Simulation summary

Crystal  Space group  System  Method  Result
Ca2Sr2SiGe  Imma  +3% (001) biaxial strain  HSE06  largest Ge–ligand distance in the first coordination shell 3.112 angstrom; out-of-plane strain normal to (001) -2.631 %
TiZrGeSi3  C2  under uniaxial strain of +2.4% in the [001] direction  r2SCAN  largest Ge–ligand distance in the first coordination shell 3.421 angstrom; strain averaged over the two transverse directions -0.482 %
Si3C2Ge  C222  -  r2SCAN  largest Ge–ligand distance in the first coordination shell 2.263 angstrom
zirconium monogermanide  Pnma  -2.25% (001) biaxial strain  r2SCAN  largest Ge–ligand distance in the first coordination shell 3.016 angstrom; out-of-plane strain normal to (001) 1.294 %